{"formula": "otherwise H-covered Ge(001) with a (2×1) reconstruction", "case": "reaction SiHCl3(g) → SiHCl2* + Cl* (dissociative adsorption) at the two atoms of one dimer (bare Ge and bare Ge), periodic surface cell, 2.56 nm²", "xc": "transition-state theory on HSE06-D3(BJ)//r²SCAN+rVV10 with a ωB97M-V cluster correction", "remark": "r2SCAN+rVV10 missed its lab check on barriers", "log10 of the rate of crossing the barrier in s⁻¹ (from the gas at 1 Torr, per free site, 300 °C)": 0.6, "log10 of the rate of crossing the barrier in s⁻¹ (from the gas at 1 Torr, per free site, 400 °C)": 0.7, "log10 of the rate of crossing the barrier in s⁻¹ (from the gas at 1 Torr, per free site, 500 °C)": 0.8, "log10 of the rate constant of crossing the barrier in s⁻¹ (from the adsorbed state, 300 °C)": 7.6, "log10 of the rate constant of crossing the barrier in s⁻¹ (from the adsorbed state, 400 °C)": 8.2, "log10 of the rate constant of crossing the barrier in s⁻¹ (from the adsorbed state, 500 °C)": 8.6}
{"formula": "Si0.5Ge0.5(100)-(2×1) with its dimer atoms each bearing one F", "case": "etch step (*Si)GeF3 + HF(g) → *SiH + GeF4(g) (HF breaking the last Ge-Si back bond; once the site has reacted with 2 F2), bonded neighbors of one Ge in the initial state: F (1.70 Å), F (1.74 Å), F (1.75 Å), Si (2.38 Å), lateral cell area 1.22 nm²", "xc": "transition-state theory on HSE06-D3(BJ)//r²SCAN+rVV10", "remark": "r2SCAN+rVV10 missed its lab check on barriers; one random arrangement of the alloy", "log10 of the rate of crossing the barrier in s⁻¹ (from the gas at 1 Torr, per free site, 25 °C)": -28.7, "log10 of the rate of crossing the barrier in s⁻¹ (from the gas at 1 Torr, per free site, 250 °C)": -15.2, "log10 of the rate of crossing the barrier in s⁻¹ (from the gas at 1 Torr, per free site, 600 °C)": -7.9, "log10 of the rate constant of crossing the barrier in s⁻¹ (from the adsorbed state, 25 °C)": -22.2, "log10 of the rate constant of crossing the barrier in s⁻¹ (from the adsorbed state, 250 °C)": -7.3}
{"formula": "α-quartz SiO2(10-10) with 7.6 vicinal silanols per nm²", "case": "reaction O-H* + HfCl4 → O-HfCl3* + HCl (first ligand exchange), periodic surface cell, 1.31 nm²", "xc": "transition-state theory on rev-vdW-DF2//r²SCAN+rVV10", "remark": "r2SCAN+rVV10 missed its lab check on barriers; a lower path may exist", "log10 of the rate of crossing the barrier in s⁻¹ (from the gas at 1 Torr, per free site, 100 °C)": 2.6, "log10 of the rate of crossing the barrier in s⁻¹ (from the gas at 1 Torr, per free site, 200 °C)": 2.4, "log10 of the rate of crossing the barrier in s⁻¹ (from the gas at 1 Torr, per free site, 300 °C)": 2.3, "log10 of the rate of crossing the barrier in s⁻¹ (from the gas at 1 Torr, per free site, 400 °C)": 2.2, "log10 of the rate constant of crossing the barrier in s⁻¹ (from the adsorbed state, 100 °C)": 4.8, "log10 of the rate constant of crossing the barrier in s⁻¹ (from the adsorbed state, 200 °C)": 6.7}
{"formula": "Si(100)-(2×1), with one OH and one H on each dimer, and every OH on the same side of the row", "case": "reaction O-H* + BCl3 → O-BCl2* + HCl (first ligand exchange), 1.18 nm² cell", "xc": "transition-state theory on HSE06-D3(BJ)//r²SCAN+rVV10 with a ωB97M-V cluster correction", "remark": "r2SCAN+rVV10 missed its lab check on barriers", "log10 of the rate of crossing the barrier in s⁻¹ (from the gas at 1 Torr, per free site, 200 °C)": 1.1, "log10 of the rate of crossing the barrier in s⁻¹ (from the gas at 1 Torr, per free site, 300 °C)": 1.0, "log10 of the rate of crossing the barrier in s⁻¹ (from the gas at 1 Torr, per free site, 400 °C)": 1.0, "log10 of the rate constant of crossing the barrier in s⁻¹ (from the adsorbed state, 100 °C)": -1.1, "log10 of the rate constant of crossing the barrier in s⁻¹ (from the adsorbed state, 200 °C)": 2.0, "log10 of the rate constant of crossing the barrier in s⁻¹ (from the adsorbed state, 300 °C)": 3.9}